Simulation summary

harmonic transition-state theory on r²SCAN+rVV10//rev-vdW-DF2 predicts that the ligand dissociation step Ni(cyclo[CCHCHCHCH])(CH₂CHCH₂)(ad) → cyclo[CCHCHCHCH](ad) + Ni(CH₂CHCH₂)(ad) on the Si-terminated (111) facet of NiSi₂ (remark: the same calculation in rev-vdW-DF2 missed its lab check on barriers; the barrier may be far too high, as the path may not begin at the reactant's lowest pose) has a log10 of the forward rate constant in s⁻¹ (200 °C) of 5.9, a log10 of the forward rate constant in s⁻¹ (300 °C) of 7.4, a log10 of the forward rate constant in s⁻¹ (400 °C) of 8.4 and a log10 of the backward rate constant in s⁻¹ (300 °C, per site at unit coverages) of 2.6.
harmonic transition-state theory on RPBE//rev-vdW-DF2 gives the reaction NHN* → N2* + H* on Ru(10-11) a log10 of the forward rate constant in s⁻¹ (200 °C) of 6.0, a log10 of the forward rate constant in s⁻¹ (300 °C) of 7.3, a log10 of the forward rate constant in s⁻¹ (400 °C) of 8.3 and a log10 of the backward rate constant in s⁻¹ (300 °C, per site at unit coverages) of 3.2.
harmonic transition-state theory on rev-vdW-DF2 gives Rh(acac)3* → Rh(CH₃C(O)CHC(CH₂)O)(acac)2* + H* on Rh(111) (acac: acetylacetonate) (remark: this method missed its lab check on barriers) a log10 of the forward rate constant in s⁻¹ (200 °C) of 10.0, a log10 of the forward rate constant in s⁻¹ (300 °C) of 10.6, a log10 of the forward rate constant in s⁻¹ (400 °C) of 10.9, a log10 of the backward rate constant in s⁻¹ (300 °C, per site at unit coverages) of -0.1 and a log10 of the reaction probability per collision from the gas (300 °C) of 0.0.
harmonic transition-state theory on rev-vdW-DF2 gives the reaction Al(CH3)3Cl* + MoO2Cl* → Al(CH3)2Cl* + MoO2(CH3)Cl* on Mo(110) (remark: this method missed its lab check on barriers; a pose with a barely broken bond is lower; a lower minimum lies just before the saddle; only an estimate, as no saddle converged; further bonds break past the saddle) a log10 of the forward rate constant in s⁻¹ (200 °C, per site at unit coverages) of 8.9, a log10 of the forward rate constant in s⁻¹ (300 °C, per site at unit coverages) of 9.2 and a log10 of the forward rate constant in s⁻¹ (400 °C, per site at unit coverages) of 9.4.
harmonic transition-state theory on optB88-vdW//rev-vdW-DF2 predicts that the formation of CH₂C(C)NH₂* and H* from CH₂C(CH)NH₂* on the Mo/N-terminated β-Mo₂N(001) slab (remark: the same calculation in rev-vdW-DF2 missed its lab check on barriers; the program warned about an electronic state) has a log10 of the forward rate constant in s⁻¹ (200 °C) of 9.8, a log10 of the forward rate constant in s⁻¹ (300 °C) of 10.4, a log10 of the forward rate constant in s⁻¹ (400 °C) of 10.8 and a log10 of the backward rate constant in s⁻¹ (300 °C, per site at unit coverages) of 9.1.
harmonic transition-state theory on r²SCAN+rVV10//rev-vdW-DF2 predicts that the reaction CH3C* → CH2C* + H* on Sc/Si-terminated ScSi(010) (axes c < a < b) (remark: the same calculation in rev-vdW-DF2 missed its lab check on barriers) has a log10 of the forward rate constant in s⁻¹ (200 °C) of 5.2, a log10 of the forward rate constant in s⁻¹ (300 °C) of 6.6, a log10 of the forward rate constant in s⁻¹ (400 °C) of 7.7 and a log10 of the backward rate constant in s⁻¹ (300 °C, per site at unit coverages) of 5.1.
harmonic transition-state theory on r²SCAN+rVV10//rev-vdW-DF2 gives the reaction Al(EtCp)I2* → AlI2* + (EtCp)* on Al/Ir-terminated IrAl(110) (remark: the same calculation in rev-vdW-DF2 missed its lab check on barriers; the barrier may be too low, as DFT didn't follow the whole path; the barrier may be far too high, as the path may not begin at the reactant's lowest pose) a log10 of the forward rate constant in s⁻¹ (200 °C) of 1.7, a log10 of the forward rate constant in s⁻¹ (300 °C) of 3.7, a log10 of the forward rate constant in s⁻¹ (400 °C) of 5.1, a log10 of the backward rate constant in s⁻¹ (300 °C, per site at unit coverages) of 5.4 and a log10 of the reaction probability per collision from the gas (300 °C) of 0.0.
harmonic transition-state theory on RPBE//rev-vdW-DF2 gives the step c-[CH₂CH₂CH₂CH₂CH₂CH₂CH₂CH](ad) → c-[CH₂CH₂CH₂CH₂CH₂CH₂CHCH](ad) + H(ad) on the Si-terminated (011) facet of IrSi (b < a < c) a log10 of the forward rate constant in s⁻¹ (200 °C) of 2.8, a log10 of the forward rate constant in s⁻¹ (300 °C) of 4.6, a log10 of the forward rate constant in s⁻¹ (400 °C) of 5.9 and a log10 of the backward rate constant in s⁻¹ (300 °C, per site at unit coverages) of 8.1.
harmonic transition-state theory on r²SCAN+rVV10//rev-vdW-DF2 gives BOH* → OH* + B* on W(110) (remark: the same calculation in rev-vdW-DF2 missed its lab check on barriers) a log10 of the forward rate constant in s⁻¹ (200 °C) of -1.2, a log10 of the forward rate constant in s⁻¹ (300 °C) of 1.1, a log10 of the forward rate constant in s⁻¹ (400 °C) of 2.7 and a log10 of the backward rate constant in s⁻¹ (300 °C, per site at unit coverages) of 1.3.
harmonic transition-state theory on RPBE//rev-vdW-DF2 predicts that the conversion of adsorbed AlH₃ and adsorbed RhCl₃ into adsorbed AlH₃Cl and adsorbed RhCl₂ on Al/Rh-terminated RhAl(110) (remark: no saddle, as the path falls straight to the products) has a log10 of the forward rate constant in s⁻¹ (200 °C, per site at unit coverages) of 12.4, a log10 of the forward rate constant in s⁻¹ (300 °C, per site at unit coverages) of 12.5, a log10 of the forward rate constant in s⁻¹ (400 °C, per site at unit coverages) of 12.5 and a log10 of the backward rate constant in s⁻¹ (300 °C, per site at unit coverages) of 2.0.
harmonic transition-state theory on rev-vdW-DF2 predicts that HCl* → Cl* + H* on Si-terminated tetragonal MoSi₂(112) with 14.5 preadsorbed O atoms per nm² (slab cell with a surface area of 1.24 nm²) (remark: this method missed its lab check on clean surfaces' barriers; the surface itself rearranges; the layer has a lower arrangement that the search missed; the layer rearranges into a higher form than its reference, and a lower one may exist; may include a further rebuilding of the surface) has a log10 of the forward rate constant in s⁻¹ (200 °C) of 5.6, a log10 of the forward rate constant in s⁻¹ (300 °C) of 6.6 and a log10 of the forward rate constant in s⁻¹ (400 °C) of 7.3.
harmonic transition-state theory on optB88-vdW//rev-vdW-DF2 predicts that the reaction CH3CH2CH* → CH3CH2C* + H* on Al-terminated RuAl(100) (remark: the same calculation in rev-vdW-DF2 missed its lab check on barriers) has a log10 of the forward rate constant in s⁻¹ (200 °C) of -2.0, a log10 of the forward rate constant in s⁻¹ (300 °C) of 0.6, a log10 of the forward rate constant in s⁻¹ (400 °C) of 2.4 and a log10 of the backward rate constant in s⁻¹ (300 °C, per site at unit coverages) of 5.7.
harmonic transition-state theory on RPBE//rev-vdW-DF2 predicts that the surface reaction CH₃NH_ads → CH₃_ads + NH_ads on tetragonal WSi₂(112), Si termination (remark: the surface itself rearranges) has a log10 of the forward rate constant in s⁻¹ (200 °C) of -13.9, a log10 of the forward rate constant in s⁻¹ (300 °C) of -9.3, a log10 of the forward rate constant in s⁻¹ (400 °C) of -6.0 and a log10 of the backward rate constant in s⁻¹ (300 °C, per site at unit coverages) of -14.2.
harmonic transition-state theory on rev-vdW-DF2 predicts that the reaction Ti(NH3)Br* → Ti(NH2)Br* + H* on N/Ti-terminated TiN(100) (remark: this method missed its lab check on barriers) has a log10 of the forward rate constant in s⁻¹ (200 °C) of 8.9, a log10 of the forward rate constant in s⁻¹ (300 °C) of 9.4, a log10 of the forward rate constant in s⁻¹ (400 °C) of 9.7 and a log10 of the backward rate constant in s⁻¹ (300 °C, per site at unit coverages) of 1.9.
harmonic transition-state theory on optB88-vdW//rev-vdW-DF2 predicts that the reaction cyclo[CH(SiH)CHCHCHCH]* → cyclo[CH(Si)CHCHCHCH]* + H* on Ni/Si-terminated NiSi(111) (remark: the same calculation in rev-vdW-DF2 missed its lab check on barriers; the saddle is mainly another motion than the bond's breaking) has a log10 of the forward rate constant in s⁻¹ (200 °C) of 8.2, a log10 of the forward rate constant in s⁻¹ (300 °C) of 9.2, a log10 of the forward rate constant in s⁻¹ (400 °C) of 9.9 and a log10 of the backward rate constant in s⁻¹ (300 °C, per site at unit coverages) of 2.8.
harmonic transition-state theory on RPBE//rev-vdW-DF2 predicts that the reaction CNCNC* → CNC* + CN* on Ni(111) has a log10 of the forward rate constant in s⁻¹ (200 °C) of 6.7, a log10 of the forward rate constant in s⁻¹ (300 °C) of 7.9, a log10 of the forward rate constant in s⁻¹ (400 °C) of 8.8 and a log10 of the backward rate constant in s⁻¹ (300 °C, per site at unit coverages) of 6.7.